Calculated properties

| Compound | Space group | Functional | Modulus of rigidity [GPa] | Elastic modulus [GPa] |
|---|---|---|---|---|
| RbBO2 | Cmc21 | r2SCAN+rVV10 | 12 | 34 |